{"formula": "H-doped Σ7 (321)[-111] symmetric tilt grain boundary in fcc Rh", "case": "one impurity atom per 0.81 nm²", "xc": "RPBE", "remark": "the same calculation in r2SCAN missed its lab check", "segregation energy from interstitial solution in bulk rhodium to the energetically most favourable site (negative if bound) [eV]": -0.22}
{"formula": "B at the Rh(111)/TaN(0001) coincidence interface with Ta-terminated WC-type TaN", "case": "area per solute 1.00 nm², supercell with 16:13 surface cells, rotation angle 13.9°, in-plane strains in TaN of 1.5% and 1.5%", "xc": "GGA-PBEsol", "remark": "not checked against measurements; an idealized interface, with no sites tried inside the TaN", "segregation energy from interstitial solution in bulk rhodium to the energetically most favourable site (negative if bound) [eV]": -0.29}